DFT results

## gas-phase reaction Sn(OH)2 → Sn(OH) + OH
PBE0-D3(BJ) results
d(Sn-O) to the leaving ligand in the reactant: 1.989 Å
sum of Wiberg-Mayer bond orders to the leaving ligand: 0.84
relaxed force constant of the bond that breaks: 290 N/m
Q_Bader(L), L = leaving ligand, reactant geometry: -0.67 e
electronic bond dissociation energy without fragment relaxation: 408 kJ/mol

## gaseous MoO2Br
PBE0-D3(BJ) results
electric dipole moment: 2.10 D
HOMO energy level: -7.53 eV
calculated HOMO-LUMO gap: 3.66 eV
zero-point energy (ZPE): 17.7 kJ/mol
molar entropy in the standard state at 298 K: 332 J/(mol K)

## non-crystalline Si₃N₄ with 4.3 surface NH₂ and 4.3 surface NH per square nanometer, bis(ethylbenzene)molybdenum adsorbed, 1.16 nm² cell
transition-state theory on rev-vdW-DF2//r²SCAN+rVV10 results
remark: not checked against measurements; a structure isn't fully relaxed; crowded by its periodic images; one patch of a glass that a learned potential made; the slab has a lower form
molecular desorption activation energy from the local Arrhenius slope at 250 °C: 0.78 eV
log10 of the molecular desorption rate constant in s⁻¹ at 150 °C: 8.6
log10 of the molecular desorption rate constant in s⁻¹ at 250 °C: 10.4
log10 of the molecular desorption rate constant in s⁻¹ at 350 °C: 11.6
log10 of the molecular desorption rate constant in s⁻¹ at 450 °C: 12.4

## bare W(110), reaction Ru(EtCp)2 → C14H17Ru* + H* (by C-H scission; Ru(EtCp)2 = bis(ethylcyclopentadienyl)ruthenium) at a full inhibitor layer of (dimethylamino)trimethylsilane (bound by SiMe3(NMe2) → SiC5H14N* + ½ H2; 2.0 per nm²), 1.48 nm² cell, gas at 10 Pa
transition-state theory on r²SCAN+rVV10 results
remark: not checked against measurements; assumes that the H is carried off; the inhibitors move aside, over an unknown barrier; with estimated vibrations
log10 of the site-normalised net rate (s⁻¹) at 150 °C, parallel reactions not considered: -8.9
log10 of the site-normalised net rate (s⁻¹) at 250 °C, parallel reactions not considered: -7.6
log10 of the site-normalised net rate (s⁻¹) at 350 °C, parallel reactions not considered: -6.6

## the gas-phase dissociation SbOF3⁺ → SbF3⁺ + O
ωB97M-V//ωB97X-D3(BJ) results
remark: not checked against measurements
ΔE of dissociation at 0 K: 2.25 eV

## Mo(110)/a-Al₂O₃/Mo(110) stack with 6.2 extra O atoms per nm², O atom (bonded to 3 Al at 1.95 to 2.02 Å and 2 Mo at 2.41 to 2.50 Å; 2.7 Å from the defect's centre; 2.2 Å into the amorphous Al2O3 from the electrode's outer plane) at an O vacancy (1.2 Å outside the electrode's outer plane) in a stack
r²SCAN ΔSCF results
remark: atoms' shifts narrowly missed their lab check; one small model of the interface; the stack has a lower, rebuilt form; the oxide's binding energies are probably too high
oxygen 1s photoelectron binding energy E_b below the Fermi level, calibrated to one experimental reference line: 530.57 eV

## single Mn atom on freestanding pristine monolayer 1T-ZrS₂
rev-vdW-DF2 on r²SCAN+rVV10 geometries results
remark: the same calculation in r2SCAN+rVV10 missed its lab check; may not be converged
E_sheet + E_free atom − E_sheet+atom at the most stable site: 2.95 eV
saddle-point energy for passing through, measured from the free-atom limit: -0.40 eV

## SiCl₂I₂(ads) → SiCl₂I(ads) + I(ads) on Si-terminated tetragonal WSi₂(112)
RPBE//rev-vdW-DF2 results
remark: not checked against measurements; an adsorbate has partly split
reaction energy for separately adsorbed reactants and products: -0.91 eV

## gas-phase dissociative ionization e⁻ + VCl3(SMe) → VCl3 + SMe⁺ + 2 e⁻
ωB97M-V//ωB97X-D3(BJ) results
remark: not checked against measurements
reaction threshold energy from thermochemistry at 0 K: 11.21 eV

## aqueous equilibrium [Sn(H2O)6]⁴⁺ ⇌ [Sn(OH)(H2O)5]³⁺ + H⁺
DLPNO-CCSD(T)/CBS//B3LYP-D4 plus ωB97M-V/SMD solvation with no outer waters and a literature proton hydration energy results
remark: the same calculation in ωB97M-V/SMD missed its lab check; the method's mean absolute error on like measurements is 4.4 log units
negative base-10 logarithm of the acid dissociation constant at 25 °C: -17.1

## solid Si2I6, molecular crystal, space group R-3, 1 formula unit per primitive cell
rev-vdW-DF2 results
remark: this method missed its lab check on differences between like compounds; this functional's sublimation energies depend on the pseudopotentials
static-lattice sublimation energy: 119.0 kJ/mol
ΔH_subl at T = 298 K: 114.1 kJ/mol
cohesive energy of the crystal relative to unrelaxed molecules: 119.9 kJ/mol
energy of the gas-phase optimised molecule relative to the isolated molecule in its crystal conformation: -0.9 kJ/mol

## third intermediate in the aqueous cleavage of the Si-O bond of SiF3-OSi(OH)F2 (a cluster model of SiO2) by F⁻, 3 further explicit waters, etchant at 1 mol/L, associative path; at this point: adduct
B3LYP-D4/C-PCM results
length of the Si–O bond to the leaving group: 2.276 Å

## amorphous oxide with a metal composition of In:Ga:Zn = 1:3:2, O vacancy (charge +1; the missing O was bonded to 2 Ga and 1 Zn; nearest metals Ga at 1.7 Å, Zn at 2.9 Å, Ga at 3.0 Å, Ga at 3.1 Å and Ga at 3.3 Å)
hybrid DFT (HSE06) results
remark: not checked against measurements; a learned potential made the glass
excess energy over the mean of the next higher and next lower charge states (positive means never the ground state): 1.28 eV

## bimolecular gas-phase addition step HCl + MoO₂Br₂ → MoO(OH)Br₂Cl
ωB97X-D3(BJ) results
entropy change of the reaction at 298 K and 1 bar: -133.1 J/(mol K)
zero-point energy difference (products minus reactants): 12.5 kJ/mol

## β-Ga₂O₃, chromium atom occupying a gallium lattice site, in its lowest form at each charge
hybrid DFT (HSE06) results
remark: the supercell may bias an open shell's anisotropy; not checked against measurements
formation energy relative to the unstrained crystal at -1.5% hydrostatic volume strain, charge +2, Fermi energy at the valence band edge: 22 meV
formation energy relative to the unstrained crystal at +1.5% hydrostatic volume strain, charge +2, Fermi energy at the valence band edge: -27 meV
formation enthalpy change of the defect in charge state +2 with -2% equibiaxial strain in the (001) plane, Fermi energy at the valence-band edge: 9 meV
formation enthalpy change of the defect in charge state +2 with +2% equibiaxial strain in the (001) plane, Fermi energy at the valence-band edge: 136 meV
ΔE_f (q = +2, E_F = E_VBM) at -1% strain under uniaxial stress along [100]: 1 meV
ΔE_f (q = +2, E_F = E_VBM) at +1% strain under uniaxial stress along [100]: -3 meV

## reaction CH₃CH* + O* → CH₂CH* + OH* on the Ir(211) surface
harmonic transition-state theory on RPBE//rev-vdW-DF2 results
lg(k_f/s⁻¹) at 200 °C, site-normalised, unit coverages: -5.5
lg(k_f/s⁻¹) at 300 °C, site-normalised, unit coverages: -2.3
lg(k_f/s⁻¹) at 400 °C, site-normalised, unit coverages: -0.1
log10 of the reverse rate constant in s⁻¹ at 300 °C, per site at unit coverages: -2.8

## Al₃Sc intermetallic (space group Pm-3m, No. 221), C trapped at a vacancy of Sc, C next to 4 Al and 1 Sc
DFT (r2SCAN) results
remark: rough, from a coarse k-mesh
V_rel: -1.1 Å³

## the gas-phase reaction SnH3(OiPr) → SnH2(OiPr) + H
a collision-limit estimate on r²SCAN-D4//PBE0-D3(BJ) results
remark: not checked against measurements
log10 of the upper limit to the high-pressure-limit rate constant (s⁻¹) at 200 °C: -15.7
log10 of the upper limit to the high-pressure-limit rate constant (s⁻¹) at 300 °C: -10.0
log10 of the upper limit to the high-pressure-limit rate constant (s⁻¹) at 400 °C: -6.0

## Mo(110), with half a layer of O in threefold hollows (2×1), Si atom (in H6NSi3; bonded to 2 H and N, and to O of the surface; one of 2 alike) of reacted trisilylamine (split into H6NSi3 (on Mo and O) and 3 × H (on Mo)), coverage 0.89 per nm²
r²SCAN on r²SCAN+rVV10 geometries results
remark: other products may be lower
Bader charge on Si in the ground state: 2.87 e
Si Bader charge (core-hole state, incl. hole charge): 2.41 e
extra electrons in the adsorbate's Bader volumes with the core hole relative to the ground state (overestimate of charge transfer): 0.61

## amorphous oxide with a metal composition of In:Ga:Zn = 5:1:3, 13 O atoms (those within 4 Å of the defect) at an O vacancy (charge 0; the missing O was bonded to 3 In and 1 Zn; nearest metals In at 1.7 Å, In at 1.9 Å, Zn at 2.2 Å, In at 2.7 Å and In at 3.5 Å)
DFT (r2SCAN) results
remark: not checked against measurements; a learned potential made the glass
initial-state contribution to the mean oxygen 1s binding-energy shift from the same atoms in the absence of the defect: 0.06 eV

## AlH₂(CH₂CHCH₂)/CoAl(110) with mixed Al/Co termination
detailed balance with unit sticking on r²SCAN+rVV10//rev-vdW-DF2 results
remark: the same calculation in rev-vdW-DF2 missed its lab check on binding energies; some starts fell apart, so it may be short-lived; the slab's lower magnetic state isn't used
log10(k_d/s⁻¹) for desorption at 200 °C: -25.8
log10(k_d/s⁻¹) for desorption at 300 °C: -18.4
log10(k_d/s⁻¹) for desorption at 400 °C: -13.3

## non-crystalline In-Ga oxide of metal composition In:Ga = 1:1, Ga atom (bonded to 4 O at 1.81 to 1.88 Å), defect-free, quenched sample 1
r²SCAN with semicore states results
remark: such values missed their lab check; a learned potential made the glass
⁷¹Ga quadrupolar coupling constant C_Q: 16.2 MHz

## AlN(0001), with NH2 on three in four of the top Al atoms and NH3 on the rest, reaction N-H* + HfCpCl3 → N-Hf(C5H5)Cl2* + HCl (HfCpCl3 = trichloro(cyclopentadienyl)hafnium), 1.00 nm² cell, gas at 10 Pa
transition-state theory on HSE06-D3(BJ)//r²SCAN+rVV10 results
remark: r2SCAN+rVV10 missed its lab check on sticking probabilities; the adsorbed by-product has given its proton to another atom; the polar slab has an unscreened field
log10 of the site-normalised net rate (s⁻¹) at 150 °C, parallel reactions not considered: -6.5
log10 of the site-normalised net rate (s⁻¹) at 250 °C, parallel reactions not considered: -5.9
log10 of the site-normalised net rate (s⁻¹) at 350 °C, parallel reactions not considered: -5.4
log10 of the site-normalised net rate (s⁻¹) at 450 °C, parallel reactions not considered: -5.1

## clean Cu(111) compared with amorphous SiO₂ with an OH density of 4.1 nm⁻², initial uptake of methoxo(methyl)bis(methylcyclopentadienyl)hafnium after the inhibitor butylphosphonic acid (100 Pa; a full layer wherever it stays), precursor at 10 Pa
transition-state theory on r²SCAN+rVV10 (no better than guessing on published processes) results
remark: this method missed its lab check on sticking probabilities; first steps on ideal surfaces, not a film's selectivity; one patch of a glass that a learned potential made; the limits are for a further step that takes 1 s or no time; the reference surface relaxed to a lower form; the slab has a lower form; this approach missed its lab check on selectivity; uptake on Cu(111) is rough; uptake on SiO2 is rough
lower estimate of log10 of the relative uptake rate, Cu(111) vs. SiO₂, at T = 150 °C: -32.8
lower estimate of log10 of the relative uptake rate, Cu(111) vs. SiO₂, at T = 250 °C: -28.7
lower estimate of log10 of the relative uptake rate, Cu(111) vs. SiO₂, at T = 350 °C: -26.0
upper estimate of log10 of the uptake rate on Cu(111) relative to SiO₂ at 150 °C: -25.1
upper estimate of log10 of the uptake rate on Cu(111) relative to SiO₂ at 250 °C: -20.0
upper estimate of log10 of the uptake rate on Cu(111) relative to SiO₂ at 350 °C: -16.5